Relaxed structures from a DFT study of interstitial Mn in InAl3P4 (P-43m)

They can include metastable forms and reference structures, such as a clean host or a free molecule. Learned potentials proposed many of the starting structures, and made any amorphous part.

A periodic cell (Al18In6MnP24, charge +5, net moment 2 μB), relaxed in DD-RSH-CAM with forces of up to 0.13 eV/Å left:
49
Lattice="-5.5794 -5.5794 5.5794 -5.5794 5.5794 5.5794 -5.5794 0 -11.1589" pbc="T T T"
P -7.046 -1.461 -9.659
P -7.098 1.461 -7.03
Al -8.381 -2.786 -5.669
In -5.508 0.094 -5.649
Al -8.406 2.795 -5.588
P -9.765 -4.194 -4.163
P -7.004 -1.378 -4.152
P -9.751 1.491 -4.128
Al -11.276 -2.777 -2.799
Mn -8.385 -2.789 -2.779
Al -2.79 0.029 -2.776
Al -8.387 0.123 -2.779
Al -11.181 2.796 -2.772
Al -5.6 2.788 -2.783
P -12.629 1.448 -1.476
P -7.016 -4.18 -1.375
P -9.765 -1.387 -1.4
P -4.077 -1.406 -1.407
P -7.039 1.5 -1.425
P -9.733 4.081 -1.421
In -5.637 -0.012 -0.018
Al -8.38 2.796 0.019
Al -8.38 -2.765 0.126
In -11.249 0.091 0.102
P -12.632 -1.498 1.446
P -9.718 -4.111 1.501
P -7.027 -1.416 1.508
P -9.681 1.474 1.489
P -4.084 1.504 1.496
P -7.095 4.118 1.492
Al -5.59 -2.786 2.792
Al -13.967 -0.143 2.808
Al -8.392 -0.017 2.817
Al -2.799 -0.023 2.798
Al -11.063 2.82 2.834
Al -5.612 2.784 2.793
P -7.028 -4.104 4.116
P -9.733 -1.462 4.103
P -4.153 -1.445 4.112
P -7.112 1.505 4.128
P -4.121 4.11 4.095
Al -8.388 -2.797 5.509
In -5.684 5.48 5.512
In -5.572 -0.008 5.572
Al -8.383 2.81 5.647
In -11.075 -0.103 5.682
P -7.123 -1.446 7.016
P -9.729 1.479 7.052
Al -8.402 0.021 8.366

A periodic cell (Al18In6MnP24, charge -2, net moment 1 μB), relaxed in DD-RSH-CAM:
49
Lattice="-5.5794 -5.5794 5.5794 -5.5794 5.5794 5.5794 -5.5794 0 -11.1589" pbc="T T T"
P -7.066 1.462 -7.035
In -5.49 0.076 -5.666
Al -8.359 -2.784 -5.616
In -11.153 -0.038 -5.573
Al -8.371 2.797 -5.573
P -9.789 -4.149 -4.231
P -7 -1.347 -4.169
P -9.728 1.485 -4.145
Al -11.184 -2.801 -2.772
Mn -8.364 -2.807 -2.792
Al -13.935 -0.004 -2.792
Al -2.806 -0.004 -2.787
Al -8.373 0.096 -2.787
Al -11.161 2.797 -2.797
P -4.116 -1.469 -1.465
P -12.617 1.473 -1.481
P -9.687 4.109 -1.481
P -6.949 -4.154 -1.351
P -9.74 -1.366 -1.415
P -7.015 1.487 -1.433
Al -8.381 -2.789 0.039
In -5.585 -0.039 -0.015
Al -8.373 2.796 -0.004
In -11.245 0.074 0.078
P -4.138 1.433 1.442
P -9.707 -4.108 1.484
P -12.636 -1.462 1.48
P -7.034 -1.457 1.469
P -1.494 -1.475 1.472
P -9.679 1.464 1.457
P -7.056 4.103 1.484
Al -11.164 -2.779 2.797
Al -5.584 -2.8 2.788
Al -13.952 0.014 2.791
Al -8.361 0.001 2.785
Al -2.804 0 2.796
Al -11.141 2.782 2.77
Al -5.583 2.769 2.788
P -7.04 -4.138 4.123
P -9.665 -1.479 4.107
P -4.128 -1.463 4.106
P -7.027 1.435 4.138
P -4.105 4.099 4.091
In -5.64 5.462 5.518
Al -8.361 -2.805 5.59
In -11.097 -0.118 5.638
Al -8.381 2.775 5.572
P -7.042 -1.465 7.041
P -9.703 1.441 7.039

A periodic cell (Al18In6MnP24, charge +4, net moment 3 μB), relaxed in DD-RSH-CAM:
49
Lattice="-5.5794 -5.5794 5.5794 -5.5794 5.5794 5.5794 -5.5794 0 -11.1589" pbc="T T T"
P -7.089 1.467 -7.056
Al -8.382 -2.782 -5.688
In -5.513 0.083 -5.675
In -11.11 -0.015 -5.573
Al -8.376 2.804 -5.589
P -9.765 -4.177 -4.174
P -6.983 -1.406 -4.169
P -9.716 1.498 -4.144
P -12.617 4.114 -4.109
Al -11.273 -2.764 -2.821
Mn -8.37 -2.801 -2.792
Al -2.789 0.002 -2.764
Al -8.371 0.099 -2.795
Al -11.169 2.792 -2.798
Al -5.571 2.783 -2.786
P -15.253 -1.439 -1.461
P -12.606 1.457 -1.481
P -7.001 -4.196 -1.389
P -9.761 -1.404 -1.416
P -4.102 -1.44 -1.424
P -7.025 1.491 -1.44
P -9.715 4.077 -1.436
In -5.591 -0.02 0.002
Al -8.363 2.783 0.015
Al -8.373 -2.792 0.108
In -11.231 0.077 0.078
P -12.599 -1.49 1.447
P -4.112 1.469 1.438
P -9.712 -4.14 1.486
P -7.022 -1.445 1.469
P -9.666 1.439 1.47
P -7.067 4.088 1.513
Al -5.592 -2.806 2.785
Al -13.957 -0.131 2.79
Al -8.36 -0.038 2.8
Al -2.8 -0.021 2.757
Al -11.041 2.784 2.812
Al -5.506 2.781 2.803
P -7.043 -4.11 4.114
P -9.7 -1.477 4.108
P -4.146 -1.441 4.077
P -7.078 1.503 4.09
In -5.672 5.494 5.497
Al -8.368 -2.8 5.557
Al -8.375 2.791 5.615
In -11.059 -0.108 5.669
P -7.087 -1.409 6.989
P -9.71 1.469 7.049
Al -8.379 0.017 8.365

A periodic cell (Al18In6MnP24, charge +5, net moment 4 μB), relaxed in DD-RSH-CAM with forces of up to 0.10 eV/Å left:
49
Lattice="-5.5794 -5.5794 5.5794 -5.5794 5.5794 5.5794 -5.5794 0 -11.1589" pbc="T T T"
P -7.103 1.471 -7.058
Al -8.394 -2.744 -5.689
In -5.522 0.102 -5.675
Al -8.388 2.813 -5.598
In -11.117 -0.018 -5.538
P -9.797 -4.158 -4.17
P -7.004 -1.381 -4.141
P -9.731 1.518 -4.134
Mn -8.391 -2.788 -2.781
Al -11.292 -2.747 -2.82
Al -8.375 0.13 -2.784
Al -11.169 2.808 -2.779
Al -2.794 -0.042 -2.746
P -12.641 1.465 -1.468
P -7.017 -4.181 -1.373
P -9.783 -1.399 -1.397
P -4.117 -1.447 -1.396
P -7.031 1.506 -1.416
P -9.724 4.087 -1.414
In -5.606 -0.018 0.014
Al -8.365 2.801 0.043
Al -8.38 -2.787 0.115
In -11.234 0.101 0.087
P -4.121 1.476 1.45
P -9.714 -4.146 1.523
P -12.622 -1.492 1.454
P -1.487 -1.469 1.486
P -7.043 -1.434 1.486
P -9.682 1.46 1.487
P -7.053 4.086 1.534
Al -11.155 -2.78 2.806
Al -5.612 -2.798 2.793
Al -13.97 -0.119 2.8
Al -8.382 -0.033 2.812
Al -2.82 -0.008 2.752
Al -11.068 2.797 2.828
Al -5.523 2.773 2.807
P -7.077 -4.097 4.115
P -9.712 -1.46 4.126
P -4.172 -1.418 4.079
P -7.105 1.515 4.093
In -5.66 5.487 5.503
Al -8.4 -2.795 5.563
Al -8.406 2.775 5.638
In -11.092 -0.101 5.679
P -7.117 -1.395 6.992
P -9.73 1.47 7.08
Al -8.41 0.013 8.376
P -9.701 -1.452 9.695

A periodic cell (Al18In6MnP24, charge +2, net moment 5 μB), relaxed in HSE06:
49
Lattice="-5.5794 -5.5794 5.5794 -5.5794 5.5794 5.5794 -5.5794 0 -11.1589" pbc="T T T"
P -7.03 1.442 -7.062
Al -8.372 2.794 -5.68
Al -8.39 -2.789 -5.587
In -5.648 0.072 -5.503
P -9.749 1.412 -4.165
P -9.721 -4.114 -4.141
P -12.625 -1.459 -4.108
P -7.029 -1.488 -4.133
Al -11.163 -2.791 -2.804
Al -5.577 -2.788 -2.77
Al -8.368 -0.099 -2.787
Al -2.77 0 -2.769
Al -11.27 2.795 -2.795
Mn -8.369 2.791 -2.788
P -4.112 -1.461 -1.467
P -12.65 1.441 -1.451
P -7.016 -4.115 -1.433
P -9.709 -1.49 -1.444
P -6.991 1.412 -1.406
P -9.751 4.167 -1.41
In -11.089 0.071 -0.075
Al -8.347 -2.787 0.01
In -0.006 0 -0.007
In -5.5 -0.085 0.078
Al -8.367 2.795 0.108
P -12.568 -1.41 1.414
P -1.476 -1.441 1.431
P -9.667 -4.135 1.455
P -7.042 -1.46 1.475
P -9.713 1.443 1.487
P -4.124 1.463 1.461
P -7.017 4.141 1.47
Al -11.05 -2.786 2.799
Al -5.58 -2.809 2.79
Al -8.357 -0.001 2.803
Al -2.803 -0.004 2.778
Al -13.949 0.106 2.793
Al -5.579 2.787 2.788
P -7.033 -4.121 4.134
P -4.118 -1.463 4.109
P -9.68 -1.444 4.148
P -7.037 1.469 4.121
In -5.657 -0.082 5.502
Al -8.362 -2.799 5.588
In -11.152 -0.006 5.581
Al -8.381 2.778 5.579
P -9.711 1.453 7.026
Al -8.392 0 8.351
P -9.721 -1.443 9.69
